Compound; Symmetry; System; Functional; Remark; Result
Bi2Te3-type diindium tritelluride; -; scandium replacing indium, 1 in 14; HSE; -; density of states N(E) averaged over approximately E_F ± 0.4 eV 0.215 states/eV per atom
V3Al2C; P4132; Pb substituting for Al, 1 in 8; GGA-PBEsol; -; density of states N(E) averaged over approximately E_F ± 0.4 eV 0.582 states/eV per atom
CrFe2AlC; P4/mmm; osmium replacing iron, 1 in 12; HSE; doubtful: the cell isn't fully relaxed; "density of states N(E) averaged over approximately E_F ± 0.4 eV 0.278 states/eV per atom; spin polarization near the Fermi level -14.01 %; M_tot per cell 41.97 Bohr magnetons; maximum atom-resolved spin moment 2.826 Bohr magnetons"
Sn5Ge5Si2; Pm; carbon replacing germanium (next to 2 Ge and 2 Sn), 1 in 10; HSE; -; density of states N(E) averaged over approximately E_F ± 0.4 eV 0.079 states/eV per atom
TaWN; P31m; carbon replacing nitrogen (site 2 of 2), 1 in 9; HSEsol; -; density of states N(E) averaged over approximately E_F ± 0.4 eV 0.348 states/eV per atom
Ba2UCoO6; Fm-3m; -; r²SCAN; doubtful; "density of states N(E) averaged over approximately E_F ± 0.4 eV 0.453 states/eV per atom; spin polarization near the Fermi level -77.48 %"
Pt3Ge2; Cmcm; -; GGA-PBEsol; -; density of states N(E) averaged over approximately E_F ± 0.4 eV 0.395 states/eV per atom
δ-Al3Ni2; -; germanium replacing nickel, 1 in 12; r²SCAN; -; density of states N(E) averaged over approximately E_F ± 0.4 eV 0.210 states/eV per atom
Sc6Ag5Bi; Immm; neutral vacancy on the silver sublattice (site 3 of 3), 24-atom cell; HISS; -; density of states N(E) averaged over approximately E_F ± 0.4 eV 0.528 states/eV per atom
TiMo2Al8; Cm; W substituting for Mo (next to 12 Al), 1 in 10; vdW-DF3-opt2; -; density of states N(E) averaged over approximately E_F ± 0.4 eV 0.452 states/eV per atom
Ta7NbC8; R-3m; -; r²SCAN-L; -; density of states N(E) averaged over approximately E_F ± 0.4 eV 0.321 states/eV per atom
AuCu2GaTe4; I-42m; -; GGA-PBEsol; -; density of states N(E) averaged over approximately E_F ± 0.4 eV 0.515 states/eV per atom
MnGaGe; P4/nmm; sodium replacing germanium, 1 in 8; GGA-PBEsol; -; "density of states N(E) averaged over approximately E_F ± 0.4 eV 0.549 states/eV per atom; spin polarization near the Fermi level -33.15 %; M_tot per cell 14.59 Bohr magnetons; maximum atom-resolved spin moment 2.094 Bohr magnetons"
gamma-TiAl; P4/mmm; Zr substituting for Al, 1 in 16; r²SCAN; -; density of states N(E) averaged over approximately E_F ± 0.4 eV 0.845 states/eV per atom
Pt4GaSn; P4/mmm; -; OFR2; -; density of states N(E) averaged over approximately E_F ± 0.4 eV 0.344 states/eV per atom
Au13Cu2; P-1; -; GGA-PBEsol; doubtful; density of states N(E) averaged over approximately E_F ± 0.4 eV 0.264 states/eV per atom
Hf3Zr2S8Te2; P-3m1; -; HSE06+D3(BJ); -; density of states N(E) averaged over approximately E_F ± 0.4 eV 0.144 states/eV per atom
ScHfIrRh; F-43m; neutral hafnium on the rhodium site, 32-atom cell; GGA-PBEsol; -; density of states N(E) averaged over approximately E_F ± 0.4 eV 0.710 states/eV per atom
Pd3Se4; R-3m; -; HSE03; -; density of states N(E) averaged over approximately E_F ± 0.4 eV 0.327 states/eV per atom
VRu2Zn; P4/mmm; hafnium replacing vanadium, 25% Hf; r²SCAN+SOC; -; density of states N(E) averaged over approximately E_F ± 0.4 eV 0.723 states/eV per atom
Mn4CoNi3; Fmm2; -; BLYP; "not the ground state; doubtful"; density of states N(E) averaged over approximately E_F ± 0.4 eV 1.442 states/eV per atom
NiAgIn4; P4/mmm; neutral In vacancy, 24-atom cell; LDA; -; density of states N(E) averaged over approximately E_F ± 0.4 eV 0.436 states/eV per atom
Zr4IrGa; P4/mcc; neutral vacancy on the zirconium sublattice, 24-atom cell; HSE; -; density of states N(E) averaged over approximately E_F ± 0.4 eV 0.861 states/eV per atom
BaRh3Ge2; Imma; neutral Ge vacancy, 36-atom cell; HSE; -; density of states N(E) averaged over approximately E_F ± 0.4 eV 0.339 states/eV per atom
V6WMo; Amm2; manganese replacing molybdenum, 1 in 4; HSE03; -; density of states N(E) averaged over approximately E_F ± 0.4 eV 0.960 states/eV per atom
Ca3Cu7Ga2; C2/m; neutral vacancy on the copper sublattice (7-fold site), 36-atom cell; r²SCAN; -; density of states N(E) averaged over approximately E_F ± 0.4 eV 0.446 states/eV per atom
Hf2Ta2C3N; Pmmm; neutral carbon self-interstitial, 32-atom cell; r²SCAN+SOC; -; density of states N(E) averaged over approximately E_F ± 0.4 eV 0.212 states/eV per atom
Mg6RhAg2; P-3m1; neutral interstitial oxygen atom, 36-atom cell; TM; -; density of states N(E) averaged over approximately E_F ± 0.4 eV 0.361 states/eV per atom
SrCuAl2; R-3m; -; PBEsol+U; -; density of states N(E) averaged over approximately E_F ± 0.4 eV 0.585 states/eV per atom
Sr2Pd5P2; P4/mmm; lanthanum replacing strontium (16-fold site), 1 in 8; HSE; -; density of states N(E) averaged over approximately E_F ± 0.4 eV 0.261 states/eV per atom
VRh3; Pm-3m; tungsten replacing vanadium, 1 in 8; optB86b-vdW; -; density of states N(E) averaged over approximately E_F ± 0.4 eV 0.772 states/eV per atom
BaLaCo2O5; P4/mmm; -; BEEF-vdW; -; "density of states N(E) averaged over approximately E_F ± 0.4 eV 0.718 states/eV per atom; spin polarization near the Fermi level -56.16 %; maximum atom-resolved spin moment 2.257 Bohr magnetons"